{"formula": "MnCa2N3", "sg": "No. 64", "xc": "r2SCAN", "net magnetic moment [μB per atom]": 0.00}
{"formula": "MoSr3N4", "sg": "No. 15", "xc": "r2SCAN", "net magnetic moment [μB per atom]": 0.00}
{"formula": "CsLuZnS3", "sg": "Cmcm", "xc": "r2SCAN", "net magnetic moment [μB per atom]": 0.00}
{"formula": "La3Ba5Te8", "sg": "No. 166", "xc": "r2SCAN", "net magnetic moment [μB per atom]": 0.00}
{"formula": "GaCu2Se2S", "sg": "No. 9", "xc": "HSE06", "net magnetic moment [μB per atom]": 0.00}
{"formula": "Co4KSb12", "sg": "No. 204", "xc": "r2SCAN+rVV10", "net magnetic moment [μB per atom]": 0.06}
{"formula": "GaPd2Ca2", "sg": "No. 15", "xc": "r2SCAN", "net magnetic moment [μB per atom]": 0.00}
{"formula": "PtRe2Ti3", "sg": "No. 123", "xc": "r2SCAN", "net magnetic moment [μB per atom]": 0.00}
{"formula": "L21 AlTiFe2", "experiment": "AlTiFe2 (phase not stated): saturation moment per atom 0.0275 μB (4.2 K)", "xc": "r2SCAN", "net magnetic moment [μB per atom]": 0.24}
{"formula": "CrIr7", "sg": "Fm-3m", "xc": "r2SCAN", "net magnetic moment [μB per atom]": 0.24}
{"formula": "Bi2Ge2S5", "sg": "No. 164", "xc": "vdW-DF-cx", "net magnetic moment [μB per atom]": 0.00}
{"formula": "Cu3Ge (copper germanide)", "sg": "No. 194", "xc": "PBEsol", "net magnetic moment [μB per atom]": 0.00}
{"formula": "La2Sr2O5", "sg": "No. 64", "xc": "PBEsol", "net magnetic moment [μB per atom]": 0.00}
{"formula": "BaRh3Ge2", "sg": "Imma", "xc": "r2SCAN", "net magnetic moment [μB per atom]": 0.00}
{"formula": "GaW4C2", "sg": "No. 63", "xc": "r2SCAN", "net magnetic moment [μB per atom]": 0.00}
{"formula": "MgSi23", "sg": "Pm-3n", "xc": "r2SCAN", "net magnetic moment [μB per atom]": 0.00}
{"formula": "ordered ZnTe0.875Se0.125", "sg": "No. 216", "xc": "r2SCAN+rVV10", "net magnetic moment [μB per atom]": 0.00}
{"formula": "Zr2Co3Ga", "sg": "P63/mmc", "xc": "r2SCAN", "net magnetic moment [μB per atom]": 0.00}
{"formula": "ZrAgCd", "sg": "P63/mmc", "xc": "r2SCAN", "net magnetic moment [μB per atom]": 0.00}
{"formula": "La4N3", "sg": "R-3m", "xc": "r2SCAN+rVV10", "net magnetic moment [μB per atom]": 0.00}
{"formula": "Sn2Tl2S3", "sg": "No. 15", "xc": "r2SCAN+rVV10", "net magnetic moment [μB per atom]": 0.00}
{"formula": "MoGd2O6", "sg": "No. 142", "xc": "r2SCAN+U", "net magnetic moment [μB per atom]": 0.00}
{"formula": "Ta44CrB90", "sg": "C2/m", "xc": "r2SCAN", "remark": "the magnetic order is undecided", "net magnetic moment [μB per atom]": 0.02}
{"formula": "Zn3Ba2Ge5", "sg": "No. 72", "xc": "r2SCAN", "net magnetic moment [μB per atom]": 0.00}